First-principles data

1. GeSi11 in Cm: PBEsol theoretical band gap 0.47 eV